Computed values

DFT (PBEsol) gives Ca2SrUO6 (calcium strontium uranium oxide) (R-3) an isotropic shear modulus μ (Hill approximation) of 47.39 GPa, a VRH-averaged elastic modulus E of 122.7 GPa, an elastic constant C11 of 179.3 GPa, an elastic constant C12 of 82.00 GPa and an elastic constant C13 of 59.58 GPa.

DFT (r2SCAN) gives Cu2HgIn2Se5 (copper mercury indium selenide) (Cm) an isotropic shear modulus μ (Hill approximation) of 20.77 GPa, a VRH-averaged elastic modulus E of 55.71 GPa, a Poisson's ratio (Hill) of 0.341, a longitudinal acoustic velocity (polycrystalline average) of 3.727 km s⁻¹, a vt (polycrystal) of 1.831 km s⁻¹ and a Debye temperature (elastic) of 207.9 K.

hybrid DFT (HSE06) gives Ba2HfO4 (I4/mmm) (at 15 GPa) an isotropic shear modulus μ (Hill approximation) of 70.64 GPa, a VRH-averaged elastic modulus E of 188.7 GPa, an elastic constant C11 of 363.5 GPa, an elastic constant C12 of 101.1 GPa, an elastic constant C13 of 115.6 GPa and an elastic constant C44 of 37.42 GPa.

PET-OMat-S (machine-learned potential) gives ordered Mg0.2Hg0.4Zn0.4Se (R3m) (on the lattice of CdHg2Zn2Se5) an isotropic shear modulus μ (Hill approximation) of 17.66 GPa, a VRH-averaged elastic modulus E of 46.47 GPa, an elastic constant C11 of 65.61 GPa, an elastic constant C12 of 30.66 GPa, an elastic constant C13 of 27.25 GPa and an elastic constant C33 of 77.96 GPa.